Simulation summary

When CCaN2Si2 (Cc) is calculated with r2SCAN, the density is 3.28 g/cm³ and the cohesive energy is 5.79 eV/atom.

We ran r²SCAN+rVV10 on BiTe (Fm-3m) and found that its net magnetic moment is 0.00 μB/atom.

When AuKSb (Cmcm) is calculated with PBEsol, the net magnetic moment is 0.00 μB/atom.

When F7Mn2 (C2) is calculated with r²SCAN+U, the density is 3.78 g/cm³ and the energy above competing phases is 3 meV/atom.

We ran r²SCAN+U on MnO2Sr (Cmc2_1) and found that its net magnetic moment is 0.00 μB/atom.

We ran r²SCAN+D4 on AgLuSeTe (P2_12_12_1) and found that its net magnetic moment is 0.00 μB/atom.

We ran r2SCAN on AsAu2Cs (Cmcm) and found that its density is 7.48 g/cm³, its energy above competing phases is 21 meV/atom and its cohesive energy is 3.03 eV/atom.

When Ba7O2H7Cl3 (R3m) is calculated with HSE06, the calculated least direct gap is 2.14 eV.